{"compound": "La2GaSe", "space_group": "R-3m", "method": "MACE-MPA-0 (machine-learned potential)", "average volume per atom [A^3/atom]": 30}
{"compound": "MoCo2", "space_group": "Immm", "system": "+3% equibiaxial strain in (001), other strain components zero", "method": "DFT (PBEsol)", "lowest ω_opt(Γ) (< 0 if imaginary) [cm-1]": 128.4}
{"compound": "B2AsSb", "space_group": "P-4m2", "method": "DFT (PBEsol)", "Debye temperature from elastic wave velocities [K]": 549.2}
{"compound": "TaNbCo4Al6", "space_group": "I4/mmm", "method": "PET-OMat-S (machine-learned potential)", "K_0 [GPa]": 164}